schafarzikite-type MnSb2O4, 121Sb Mössbauer resonance / DFT-r2SCAN / isomer shift against InSb (Sb) -2.67 mm/s / quadrupole coupling (Sb) 16.64 mm/s / field gradient Vzz (Sb) -38.0 ×10²¹ V/m² / field gradient's asymmetry (Sb) 0.08
KAgSbSe3 (space group P21/m), 121Sb Mössbauer resonance / r2SCAN+rVV10 / isomer shift against InSb (Sb) -5.58 mm/s / quadrupole coupling (Sb) 1.22 mm/s / field gradient Vzz (Sb) -2.79 ×10²¹ V/m² / field gradient's asymmetry (Sb) 0.10
CeMgSbN (space group P4/nmm), 121Sb Mössbauer resonance / DFT-r2SCAN / isomer shift against InSb (Sb) 0.56 mm/s / quadrupole coupling (Sb) -3.13 mm/s / field gradient Vzz (Sb) 7.15 ×10²¹ V/m² / field gradient's asymmetry (Sb) 0.00
ordered ZrTiSb0.5As0.5 (space group I4mm), 121Sb Mössbauer resonance / DFT-r2SCAN / isomer shift against InSb (Sb) 2.38 mm/s / quadrupole coupling (Sb) -1.73 mm/s / field gradient Vzz (Sb) 3.94 ×10²¹ V/m² / field gradient's asymmetry (Sb) 0.00
Ti4C3Sb (space group P63/mmc), 121Sb Mössbauer resonance / DFT-r2SCAN / isomer shift against InSb (Sb) -0.10 mm/s / quadrupole coupling (Sb) 11.85 mm/s / field gradient Vzz (Sb) -27.0 ×10²¹ V/m² / field gradient's asymmetry (Sb) 0.00
ZrFe4Sb (space group F-43m), 121Sb Mössbauer resonance / DFT-r2SCAN / isomer shift against InSb (Sb) 2.42 mm/s / quadrupole coupling (Sb) 0.00 mm/s
Tm3Au3Sb4 (space group I-43d), 121Sb Mössbauer spectrum / DFT-r2SCAN / isomer shift against InSb (Sb) 0.47 mm/s / quadrupole coupling (Sb) 9.58 mm/s / field gradient Vzz (Sb) -21.8 ×10²¹ V/m² / field gradient's asymmetry (Sb) 0.00
Y4SbTeSe2 (space group P2/m), 121Sb Mössbauer spectrum / r2SCAN+rVV10 / isomer shift against InSb (Sb) 1.73 mm/s / quadrupole coupling (Sb) 0.54 mm/s / field gradient Vzz (Sb) -1.22 ×10²¹ V/m² / field gradient's asymmetry (Sb) 0.61
La12Co6Sb (space group Im-3), 121Sb Mössbauer spectrum / DFT-r2SCAN / isomer shift against InSb (Sb) 0.88 mm/s / quadrupole coupling (Sb) -0.04 mm/s / field gradient Vzz (Sb) 0.099 ×10²¹ V/m² / field gradient's asymmetry (Sb) 0.35
MnSbSe2 (space group P21/m), 121Sb Mössbauer resonance / r2SCAN+rVV10 / isomer shift against InSb (Sb) -3.75 mm/s / quadrupole coupling (Sb) -11.40 mm/s / field gradient Vzz (Sb) 26.0 ×10²¹ V/m² / field gradient's asymmetry (Sb) 0.30
HfZr2Sb2 (space group P4/mbm), 121Sb Mössbauer resonance / DFT-r2SCAN / isomer shift against InSb (Sb) 2.01 mm/s / quadrupole coupling (Sb) -2.75 mm/s / field gradient Vzz (Sb) 6.27 ×10²¹ V/m² / field gradient's asymmetry (Sb) 0.31
KCd4SbP2 (space group R-3m), 121Sb Mössbauer resonance / r2SCAN+rVV10 / isomer shift against InSb (Sb) 0.58 mm/s / quadrupole coupling (Sb) -2.10 mm/s / field gradient Vzz (Sb) 4.80 ×10²¹ V/m² / field gradient's asymmetry (Sb) 0.00
Ba2Pd6SbTe (space group C2/m), 121Sb Mössbauer spectrum / DFT-r2SCAN / isomer shift against InSb (Sb) 2.48 mm/s / quadrupole coupling (Sb) -2.52 mm/s / field gradient Vzz (Sb) 5.75 ×10²¹ V/m² / field gradient's asymmetry (Sb) 0.39
Cs3Sb2Br6Cl3 (space group P-3m1), 121Sb Mössbauer resonance / r2SCAN+rVV10 / isomer shift against InSb (Sb) -9.06 mm/s / quadrupole coupling (Sb) 1.95 mm/s / field gradient Vzz (Sb) -4.46 ×10²¹ V/m² / field gradient's asymmetry (Sb) 0.00
Sc10Si3Sb3 (space group P-62m), 121Sb Mössbauer spectrum / DFT-r2SCAN / isomer shift against InSb (Sb) 1.71 mm/s / quadrupole coupling (Sb) -4.88 mm/s / field gradient Vzz (Sb) 11.1 ×10²¹ V/m² / field gradient's asymmetry (Sb) 0.10
NiPt6Sb (space group Fmmm), 121Sb Mössbauer resonance / DFT-r2SCAN / isomer shift against InSb (Sb) 2.15 mm/s / quadrupole coupling (Sb) -2.67 mm/s / field gradient Vzz (Sb) 6.10 ×10²¹ V/m² / field gradient's asymmetry (Sb) 0.34
Ba3Sb2(PO4)4 (space group C2/c), 121Sb Mössbauer resonance / DFT-r2SCAN / isomer shift against InSb (Sb) -6.29 mm/s / quadrupole coupling (Sb) 15.04 mm/s / field gradient Vzz (Sb) -34.3 ×10²¹ V/m² / field gradient's asymmetry (Sb) 0.20
Ag2MgSbS4 (space group I-4), 121Sb Mössbauer resonance / r2SCAN+rVV10 / isomer shift against InSb (Sb) -4.54 mm/s / quadrupole coupling (Sb) 0.56 mm/s / field gradient Vzz (Sb) -1.28 ×10²¹ V/m² / field gradient's asymmetry (Sb) 0.00
RbSbF6 (space group R-3), 121Sb Mössbauer resonance / DFT-r2SCAN / isomer shift against InSb (Sb) 9.99 mm/s / quadrupole coupling (Sb) 0.78 mm/s / field gradient Vzz (Sb) -1.79 ×10²¹ V/m² / field gradient's asymmetry (Sb) 0.00
half-Heusler MnAuSb, 121Sb Mössbauer resonance / DFT-r2SCAN / isomer shift against InSb (Sb) -0.62 mm/s / quadrupole coupling (Sb) 0.00 mm/s
ScCo4Sb2 (space group P42/mnm), 121Sb Mössbauer spectrum / DFT-r2SCAN / isomer shift against InSb (Sb) 2.73 mm/s / quadrupole coupling (Sb) -3.50 mm/s / field gradient Vzz (Sb) 7.99 ×10²¹ V/m² / field gradient's asymmetry (Sb) 0.07
La3SbN (space group P63/mmc), 121Sb Mössbauer spectrum / r2SCAN+rVV10 / isomer shift against InSb (Sb) 1.52 mm/s / quadrupole coupling (Sb) 0.38 mm/s / field gradient Vzz (Sb) -0.86 ×10²¹ V/m² / field gradient's asymmetry (Sb) 0.00
Y4SbSe3 (space group Cmmm), 121Sb Mössbauer resonance / r2SCAN+rVV10 / isomer shift against InSb (Sb) 1.78 mm/s / quadrupole coupling (Sb) -0.35 mm/s / field gradient Vzz (Sb) 0.80 ×10²¹ V/m² / field gradient's asymmetry (Sb) 0.86
AuSbP2F12 (space group P21/c), 121Sb Mössbauer resonance / r2SCAN+rVV10 / isomer shift against InSb (Sb) 9.91 mm/s / quadrupole coupling (Sb) -0.58 mm/s / field gradient Vzz (Sb) 1.33 ×10²¹ V/m² / field gradient's asymmetry (Sb) 0.85
SbCl3F2 (space group I4), 121Sb Mössbauer resonance / r2SCAN+rVV10 / isomer shift against InSb (Sb) 6.02 mm/s / quadrupole coupling (Sb) 5.99 mm/s / field gradient Vzz (Sb) -13.7 ×10²¹ V/m² / field gradient's asymmetry (Sb) 0.93
Ti2Pt2AlSb (space group I-42d), 121Sb Mössbauer resonance / DFT-r2SCAN / isomer shift against InSb (Sb) 2.28 mm/s / quadrupole coupling (Sb) -0.42 mm/s / field gradient Vzz (Sb) 0.95 ×10²¹ V/m² / field gradient's asymmetry (Sb) 0.00
NaLi2YSb2 (space group P-3m1), 121Sb Mössbauer spectrum / DFT-r2SCAN / isomer shift against InSb (Sb) 1.76 mm/s / quadrupole coupling (Sb) -0.52 mm/s / field gradient Vzz (Sb) 1.18 ×10²¹ V/m² / field gradient's asymmetry (Sb) 0.00
CdSbO2Cl (space group P21/m), 121Sb Mössbauer resonance / DFT-r2SCAN / isomer shift against InSb (Sb) -4.03 mm/s / quadrupole coupling (Sb) 15.08 mm/s / field gradient Vzz (Sb) -34.4 ×10²¹ V/m² / field gradient's asymmetry (Sb) 0.33
Cs3PuSb2Te6 (space group C2/m), 121Sb Mössbauer resonance / r2SCAN+rVV10 / isomer shift against InSb (Sb) -7.21 mm/s / quadrupole coupling (Sb) 0.88 mm/s / field gradient Vzz (Sb) -2.01 ×10²¹ V/m² / field gradient's asymmetry (Sb) 0.17
CaLaSb4 (space group Cmmm), 121Sb Mössbauer resonance / r2SCAN+rVV10 / isomer shift against InSb (Sb) -1.09 mm/s / quadrupole coupling (Sb) 18.14 mm/s / field gradient Vzz (Sb) -41.4 ×10²¹ V/m² / field gradient's asymmetry (Sb) 0.05
RbCe2SbS8 (space group Cm), 121Sb Mössbauer resonance / r2SCAN+rVV10 / isomer shift against InSb (Sb) -4.25 mm/s / quadrupole coupling (Sb) 8.89 mm/s / field gradient Vzz (Sb) -20.3 ×10²¹ V/m² / field gradient's asymmetry (Sb) 0.71
Cs3Sb2I6Cl3 (space group P-3m1), 121Sb Mössbauer resonance / r2SCAN+rVV10 / isomer shift against InSb (Sb) -8.23 mm/s / quadrupole coupling (Sb) 2.01 mm/s / field gradient Vzz (Sb) -4.59 ×10²¹ V/m² / field gradient's asymmetry (Sb) 0.00